crystal, symmetry, case, theory, remark, result
amorphous InGaZnO_x (In/Ga/Zn molar ratio 4/1/1), -, "O atom (neighbours Ga at 1.83 Å (which has 5 O), In at 2.09 Å (6 O), In at 2.18 Å (5 O)), quenched sample no. 3, free of defects, convolved with a 1 eV broadening function, energies calibrated on the observed peak of ZnO", r2SCAN with a full core hole, such values missed their lab check; a learned potential made the glass, leading-edge position of the O K-edge XAS at σ_abs = 0.25 Mb 531.97 eV; centre of gravity of the oxygen K-edge X-ray absorption spectrum over 528–548 eV 538.47 eV; energy of the 1st of 3 peaks in the oxygen K-edge X-ray absorption spectrum 533.8 eV; O K-edge XAS peak position (peak 2 of 3) 538.2 eV; position of the 3rd of 3 oxygen K-edge X-ray absorption peaks 545.7 eV
gas-phase reaction Ni(vtms)(CO)3 → Ni(vtms)(CO)2 + CO, -, vtms: vinyltrimethylsilane, a collision-limit estimate on PBE0-D3(BJ), not checked against measurements, upper bound on log10(k∞/s⁻¹) at 200 °C 10.5; upper bound on log10(k∞/s⁻¹) at 300 °C 11.8; upper bound on log10(k∞/s⁻¹) at 400 °C 12.7
pristine AlN (10-10) facet, -, "C atom (in C2H6N; bonded to 3 H and N; one of 2 alike) of the adsorbed product of the step SiMe3(NMe2) → SiMe3* + NMe2*, 1.08 nm⁻² coverage", r2SCAN on r2SCAN+rVV10 geometries, the product may have lower forms, "Bader effective charge of carbon in the ground state 0.40 e; Bader charge on C in the core-hole state, including the charge of the hole -0.76 e; number of electrons gained by the adsorbate on core-hole formation from Bader analysis, which overestimates the charge transfer 0.14; difference between the highest and lowest initial-state C 1s shifts of like atoms 0.10 eV"
alpha-quartz SiO₂, -, "tin–vacancy defect pair (Sn_Si–v_O), charge -1, spin 1/2, about C1 symmetry, nucleus: O with 2 Si at 1.61 to 1.64 Å, 3.66 Å from the atom with the most spin", r2SCAN on HSE06 geometries, in a test radical the isotropic part was over 25% off the all-electron value, ¹⁷O isotropic hyperfine coupling constant -27.3 MHz; anisotropic ¹⁷O hyperfine coupling constant b (A∥ = a + 2b) -3.27 MHz
beta-Ga2O3, C2/m, "As on O's site, threefold (two tetrahedral Ga neighbors) O site, charge -1, As relaxed off the site, no free-carrier scattering, 1e20 defects/cm³, averaged over directions", HSE06 (partly with r2SCAN force constants) + T-matrix and Boltzmann transport, the same calculation in r2SCAN missed its lab check on dopants that give free carriers; the defect's scattering is probably a little low, phononic thermal conductivity k_ph at 200 K 18.1 W m-1 K-1; phononic thermal conductivity k_ph at 400 K 9.47 W m-1 K-1; phononic thermal conductivity k_ph at 600 K 6.59 W m-1 K-1
wurtzite Al₀.₆₇Sc₀.₃₃N with 16.7% Ga on the cation sublattice, -, "(0001) epitaxial film, biaxial strain of +2%, alloy modelled by one Al₂₄Sc₁₆Ga₈N₄₈ SQS, spatially uniform P reversal passing through hexagonal BN-like layers", DFT-PBEsol, not checked against measurements, "ΔE_sw (switching barrier) 121.4 meV per formula unit; relative energy of the reversed state (initial state = 0, dopants not redistributed) 2.7 meV per formula unit"
short-circuited RuAl(001)/wz-Al₀.₆₇Sc₀.₃₃N(0001)/RuAl(001) heterostructure with each electrode terminated by its Al plane, -, "8-cation-plane alloy film, zigzag-chain minority-cation order, CsCl-type RuAl strained to match, abrupt contacts, single-domain state", PBEsol on r2SCAN+rVV10 geometries, not checked against measurements; the electrode is strained by up to 5.5%, normal component of the electric field within the film (negative if directed against the polarisation) 0.4 MV/cm
porous organosilicate glass (SiCOH) with two methyl groups to three Si (modelled as Si27C18O45H54), -, "one triplet O2 molecule, at one cell's lowest site, centred 2.9 Å from the nearest atom of the undisturbed glass, closest contact O to H 2.65 Å", PBE0-D3(BJ) on r2SCAN+rVV10 geometries, not checked against measurements; the glass is a bond-switching model; the search can miss sites where the gas takes an electron or reacts, "solution energy (relative to the free gas, negative if bound) -0.16 eV"
amorphous InGaZnO₄ generated with a cooling rate of 270 K/ps, -, "O atom (bonded to 1 In, 1 Ga and 1 Zn; 2.59 Å from the defect) at an O vacancy holding one H (charge +1; as H on metal; the missing O was bonded to 2 In and 2 Ga; nearest metals Ga at 1.9 Å, In at 2.2 Å, Ga at 2.6 Å, In at 2.8 Å and In at 3.5 Å)", DFT (r2SCAN), such values missed their lab check; a learned potential made the glass, NQCC C_Q for ¹⁷O 5.68 MHz; asymmetry η_Q of the quadrupole coupling tensor 0.30
gaseous IrOCl4⁻, -, "triplet, anion of: tetrachlorooxoiridium", ωB97X-D3(BJ), -, zero-point energy 0.214 eV; smallest harmonic wavenumber 79 1/cm; highest harmonic frequency 981 1/cm
"Y-doped polar orthorhombic (Pca2_1) HfO₂ with Y on 6.25% of cation sites, compensating vacancies on 1.56% and uncompensated vacancies on 3.12% of the O sites", -, "at zero stress, one Hf₃₀Y₂O₆₁ SQS realization, spatially uniform switching, roles of polar and spacer layers exchanged", DFT-PBEsol, not checked against measurements; an electronic state is unsure, "relative energy of the reversed state (initial state = 0, dopants not redistributed) 17.1 meV per formula unit"
the reaction Ru(tmm)* → Ru* + tmm* on Ru(0001), -, tmm: trimethylenemethane, rev-vdW-DF2, -, "transition-state Ru–C bond length for the bond being broken 2.91 Å; TS imaginary mode frequency with a frozen slab (absolute value) 49 1/cm; net adsorbate charge at the transition state from Bader analysis -0.46 e; ZPE correction to E_a,fwd 0.08 eV"
amorphous Ta₂O₅ surface with an OH density of 4.7 nm⁻², -, "reaction [C4H12NSi]* + Ru(tmm)(CO)3 → [C4H12NSi]Ru(tmm)(CO)2* + CO (Ru(tmm)(CO)3 = tricarbonyl(trimethylenemethane)ruthenium) at a full inhibitor layer of bis(dimethylamino)dimethylsilane (bound by SiMe2(NMe2)2 + H* → SiC4H12N* + C2H7N; 3.1 per nm²), 1.27 nm² supercell, gas pressure 10 Pa", transition-state theory on r2SCAN+rVV10, not checked against measurements; an unconfirmed saddle; one patch of a glass that a learned potential made; the slab has a lower form; with estimated vibrations, "log10 of the net turnover frequency in s⁻¹ at 150 °C, neglecting competing reactions -17.4; log10 of the net turnover frequency in s⁻¹ at 250 °C, neglecting competing reactions -14.2; log10 of the net turnover frequency in s⁻¹ at 350 °C, neglecting competing reactions -12.0"
H_O (one H on an O site) in amorphous In-Ga-Zn oxide with In:Ga:Zn = 3:1:2, -, "charge state -1, H–Zn bond lengths 1.75, 1.94 and 2.05 Å, nearest H–O distance 2.58 Å", DFT (r2SCAN), a learned potential made the glass; this method's wavenumbers just missed their lab check, highest harmonic vibrational frequency of H 1137 1/cm; Bader charge of H -0.48 e
t-phase ZrO₂ (space group P42/nmc) with 6.25 cation% C, -, "fully relaxed Zr₃₀C₂O₆₄ supercell, one special quasi-random structure", DFT-PBEsol, "not checked against measurements; the tetragonal cell is distorted, and is tetragonal only on average", minimum pseudocubic lattice parameter 5.091 Å; second-longest pseudocubic lattice parameter 5.095 Å; longest edge of the pseudocubic cell 5.180 Å
reaction [Cu(H₂O)₆]²⁺ + C₂H₃N₃ ⇌ [Cu(C₂H₃N₃)(H₂O)₅]²⁺ + H₂O in aqueous solution, -, "ligand, in any protonation state: 1,2,4-triazole", PBE0-D3(BJ)/SMD//B3LYP-D4 with 12 explicit outer waters, the same calculation in ωB97M-V/SMD missed its lab check; the method's mean absolute error on like measurements is 2.2 log units, base-10 logarithm of the binding constant K at 25 °C 3.2
gaseous SnCl2(OEt), -, name: dichloro(ethoxo)tin, ωB97M-V without VV10//ωB97X-D3(BJ), -, net dipole moment 2.96 D
In-Zn-O in the amorphous phase (In:Zn at. ratio 1:5), -, "O atom (neighbours Zn at 1.95 Å (which has 3 O), Zn at 2.00 Å (4 O), Zn at 2.02 Å (3 O), Zn at 2.06 Å (4 O); 2.53 Å from the defect) at an O vacancy (charge +1; the missing O was bonded to 1 In and 3 Zn; nearest metals Zn at 1.3 Å, Zn at 1.7 Å, Zn at 2.3 Å, In at 2.6 Å and Zn at 3.3 Å)", HSE06 on r2SCAN geometries, a learned potential made the glass; it may ionize in a larger cell; this form is never the stable one in HSE06, spin-up minus spin-down s-electron count in the atomic PAW sphere 0.009 electrons; α minus β p-electron population in the atom's PAW sphere 0.052 electrons
diffusion of the pair of substitutional Ge and a vacancy on Si sites along the Σ5 (210)[001] symmetric tilt grain boundary in diamond-cubic Si, -, charge 0, DD-PBE0, not checked against measurements, change in defect formation energy on segregation from bulk Si (negative values favour segregation) -1.83 eV
gaseous MoF5(NH2), -, name: amidopentafluoromolybdenum, ωB97M-V//ωB97X-D3(BJ), -, proportion of Mo 4d character in the extra electron's orbital in the optimised anion structure 66 %; proportion of F 2p character in the extra electron's orbital in the optimised anion structure 25 %; share of the attached electron's orbital in the relaxed anion not accounted for by the isolated atoms' occupied shells 6 %; RMS radius of the excess-electron orbital in the relaxed anion 1.3 Å
isolated C⁰–Mo⁰ atom pair, -, "lowest electronic state found, relative to the separated-atom limit", scalar-relativistic PBE0, not checked against measurements, pair interaction energy at an interatomic distance of 0.9 Å 58.08 eV; pair interaction energy at an interatomic distance of 1 Å 30.84 eV; pair interaction energy at an interatomic distance of 1.1 Å 15.03 eV; pair interaction energy at an interatomic distance of 1.2 Å 5.823 eV; pair interaction energy at an interatomic distance of 1.3 Å 0.491 eV; pair interaction energy at an interatomic distance of 1.4 Å -2.492 eV
clean GaN (11-20), -, "reaction In (adatom) + Ga (top layer) → In (top layer) + Ga (adatom) (an adatom's exchange into the top layer), 1.14 nm² surface cell", transition-state theory on RPBE//r2SCAN+rVV10, not checked against measurements; its electronic state is in doubt, log10 k (k in s⁻¹) at 700 °C 2.3; log10 k (k in s⁻¹) at 900 °C 4.1; log10 k (k in s⁻¹) at 1100 °C 5.4
AuAl₂, "Fm-3m, cubic", "Cl trapped at a vacancy of Au, Cl coordination: 8 Al, incl. E_f(V_Au) vs. elemental Au, Cl source: HCl, H₂ released", RPBE on rescaled r2SCAN geometries, not checked against measurements, heat of solution without zero-point correction 3.72 eV
180° wall between polar domains on the (10-10) plane of wurtzite Zn₀.₅₀₀Mg₀.₅₀₀O, -, "zigzag IDB*, single disorder realization, 216 sites", r2SCAN+rVV10, -, mean bond distance around Zn atoms in the domain interior 1.974 Å; mean bond distance around Mg atoms in the domain interior 1.963 Å; mean Zn bond length at the domain wall 1.973 Å; mean Mg bond length at the domain wall 1.960 Å